Computed values

amorphous indium gallium zinc oxide with an atomic ratio of In:Ga:Zn = 3:1:2, Zn atom (bonded to 4 O; 3.96 Å from the defect) at an O vacancy with one H 4.0 Å away (charge -1; as H on metal; the missing O was bonded to 2 In and 2 Zn; the metals nearest to the vacant site are In at 1.3 Å, In at 1.7 Å, In at 2.8 Å, Zn at 3.8 Å and Ga at 3.8 Å) / r2SCAN (remark: not checked against measurements; a learned potential made the glass; metals trap two of the electrons, and in HSE06 such forms are almost never as stable as charge +1; without the cell's charged background, about 0.2 eV higher per unit of positive charge; with the core hole its sign may differ) / initial-state Zn 1s core-level binding energy shift relative to the Zn average in the defect-free film 0.15 eV / Zn 1s binding energy shift without final-state effects, relative to the same atom in the absence of the defect -0.53 eV
SiH<sub>2</sub>Cl<sub>2</sub> on Si-terminated TaSi<sub>2</sub>(10-12) with 7.9 preadsorbed CH<sub>3</sub> per nm², surface cell area 1.53 nm² / r2SCAN+rVV10//rev-vdW-DF2 (remark: the same calculation in rev-vdW-DF2 missed its lab check on clean surfaces; the surface itself rearranges; an adsorbed state may be short-lived; it may split as it lands; the layer has a lower arrangement that the search missed) / E<sub>ads</sub> (negative if bound) -0.57 eV
aqueous-phase scission of the germanium–silicon bond in GeH<sub>2</sub>(SiH<sub>3</sub>)-SiH<sub>3</sub> (a molecular model for SiGe) by the F⁻ ion, 1 M etchant, +4 explicit H2O, direct reaction, no adduct formed / ωB97M-V/C-PCM//B3LYP-D4 (remark: this method missed its lab check; ωB97M-V's barriers for Ge and SiGe are far above those from measured etch rates) / effective activation Gibbs energy at 25 °C (maximum rise above the lowest preceding minimum, reactants included) 163.8 kJ mol⁻¹ / log10 of the pseudo-first-order Eyring rate constant per bond in s⁻¹ at 25 °C and 1 mol/L etchant -15.9
zinc-blende InP (F-43m), Ag on In's site, in its lowest form at each charge / HSE06 / (1-/2-) charge transition level above the VBM 0.63 eV / pressure dependence of the (-1/-2) level above E<sub>V</sub>, d(E<sub>T</sub> − E<sub>V</sub>)/dP 9 meV/GPa / pressure dependence of the (-1/-2) level depth below E<sub>C</sub>, d(E<sub>C</sub> − E<sub>T</sub>)/dP 80 meV/GPa
fluorinated bixbyite Y<sub>2</sub>O<sub>3</sub>(111) with a bridging fluorine density of 3.1 × 10¹⁴ cm⁻², C atom (in C2H3O2; bonded to 3 H and C) of reacted acetic acid (split into C2H3O2 (on Y) and H (on O)), adsorbate coverage of 0.52 per nm² / HSE06 ΔSCF on r2SCAN+rVV10 geometries (remark: not checked against measurements; other products may be lower) / C 1s core-level shift (CLS) from the line of C with bonds to 3 H and to C in gas-phase AcOH -1.15 eV
gallium antimonide (F-43m), stretched along [221], otherwise unconstrained / r2SCAN (remark: not checked against measurements) / ε<sub>eng</sub> at peak tensile stress 20 %
Si<sub>2</sub>N<sub>2</sub>O/Si(001) interface, added F atom (bonded to 1 Si at 1.61 Å; 0.5 Å into the amorphous Si2N2O from the interface) at a Si dangling bond (backed by three Si) with added F (charge 0; 0.3 Å into the Si from the interface) in a stack / PBEsol ΔSCF on HSE06 geometries (remark: atoms' shifts narrowly missed their lab check; one small model of the interface) / Si-VBM-referenced F 1s binding energy E<sub>b</sub> with single-line calibration to experiment 685.52 eV
the reaction N2O* → N2* + O* on Mo(110) precovered with 10.7 CO per nm², 1.12 nm² cell / rev-vdW-DF2 (remark: the layer rearranges into a higher form than its reference, and a lower one may exist) / N–O distance in the transition state, breaking bond 1.65 Å / imaginary frequency of the transition state (magnitude, rigid slab) 389 1/cm / net Bader charge of the adsorbate at the transition state -1.47 e / ZPE difference between transition state and initial state -0.03 eV
hafnia (P4<sub>2</sub>/nmc), cleavage along the (100) plane, tetragonal structure, cleavage between layers 1.79 Å apart, with Hf and O in the outermost layer of each surface / r2SCAN (remark: not checked against measurements) / rigid W<sub>sep</sub> (both faces together, unrelaxed) 5.00 J/m^2 / ideal cleavage strength (rigid separation) 36.4 GPa / opening displacement at peak traction 0.45 Å / unrelaxed cleavage energy per broken bond 1.44 eV
O dangling bond, one Si back-bond, near the interface of SiO<sub>2</sub> on Si<sub>0.75</sub>Ge<sub>0.25</sub>(110) held at the Si lattice parameter, 5.7 Å into the amorphous SiO2 from interface 1, total charge 0, reaction: O-H + H′2 → O-H′ + HH′ / HISS (remark: one path at one site in one model; the same calculation in HSE06 missed its lab check) / initial-state energy relative to the isolated neutral passivated site and gas-phase H<sub>2</sub> 0.06 eV / energy of the activated complex (ref. charge-neutral passivated site alone and free H<sub>2</sub>) 3.05 eV / energy of the final configuration relative to an isolated uncharged passivated centre and one H<sub>2</sub> molecule in vacuum 0.06 eV
amorphous indium gallium zinc oxide with an atomic ratio of In:Ga:Zn = 4:2:3, O atom (bonded to 1 In and 2 Ga; 2.84 Å from the defect) at an O vacancy with one H 2.2 Å away (charge -1; as H on metal; the missing O was bonded to 1 In, 1 Ga and 2 Zn; the metals nearest to the vacant site are Zn at 1.4 Å, Ga at 1.5 Å, Zn at 2.0 Å, In at 2.4 Å and Zn at 3.4 Å) / HSE06 on r2SCAN geometries (remark: such values missed their lab check; a learned potential made the glass; it may ionize in a larger cell; metals trap two of the electrons, and in HSE06 such forms are almost never as stable as charge +1) / ¹⁷O quadrupole coupling C_Q (eQV_zz/h) 5.50 MHz
h-boron nitride, Mg<sub>B</sub>–N<sub>B</sub> pair, at the measured lattice, charge 0, spin 1/2, about C1 symmetry, nucleus: B with 3 N at 1.44 to 1.47 Å, 2.46 Å from the atom with the most spin / DD-PBE0 on HSE06 geometries / isotropic ¹¹B hyperfine coupling constant -1.37 MHz / ¹¹B anisotropic hyperfine constant b (A∥ = a + 2b) 2.24 MHz / ¹¹B quadrupolar coupling constant C<sub>Q</sub> 3.39 MHz / ∫(ρ↑ − ρ↓) dV over the atom's Voronoi cell 0.043 electrons
antimony(III) telluride (R-3m), tetradymite structure, sheared along [2-1-10] on (0001), remaining stresses zero / r2SCAN+rVV10 / ε<sub>⊥</sub> (normal to the slip plane) at shear strain γ = 1.4% 0.0 % / ε<sub>⊥</sub> (normal to the slip plane) at shear strain γ = 2.4% 0.2 % / ε<sub>⊥</sub> (normal to the slip plane) at shear strain γ = 3% 0.4 % / ε<sub>⊥</sub> (normal to the slip plane) at shear strain γ = 3.5% 0.5 % / ε<sub>⊥</sub> (normal to the slip plane) at shear strain γ = 4.4% 0.7 % / ε<sub>⊥</sub> (normal to the slip plane) at shear strain γ = 5.2% 1.2 %
Si<sub>3</sub>H<sub>8</sub>* dissociation into SiH<sub>3</sub>SiHSiH<sub>3</sub>* and H* on the Si-terminated (112) surface of tetragonal WSi<sub>2</sub> with 8.0 preadsorbed Cl atoms per nm², surface cell area 1.24 nm² / rev-vdW-DF2 (remark: the layer has a lower arrangement that the search missed; the surface itself rearranges; counts from the reactant's rearranged layer; the top may be too high, as its layer is in a higher form than the reactant's; may include a further rebuilding of the surface) / Si–H distance in the transition state, breaking bond 2.04 Å / imaginary frequency of the transition state (magnitude, rigid slab) 746 1/cm / net Bader charge of the adsorbate at the transition state -0.22 e / ZPE difference between transition state and initial state -0.03 eV
4H-silicon carbide, Sc<sub>Si</sub>–O<sub>i</sub> pair, 4H polytype, charge +1, spin 1, on the quasi-cubic site of Si, about C1 symmetry, nucleus: O with 1 C at 1.37 Å, 1 Si at 1.68 Å and 1 Sc at 2.03 Å, part of the defect, 1.37 Å from the atom with the most spin / HSE06 (remark: the ground state is unsure) / atomic p spin population ρ<sub>p</sub> (PAW sphere) 0.056 electrons
Ge on Ti's site in amorphous Ti38B25N37, mean over sites / r2SCAN (remark: not checked against measurements; a learned potential made the glass; other atoms move most in some hops; some hops don't start from their lowest state; sites were chosen for an easy hop of the host's atom) / jump barrier into an adjacent titanium vacancy 0.55 eV / activation energy offset from titanium self-diffusion by vacancy hopping (migration energy difference minus vacancy binding energy) -0.78 eV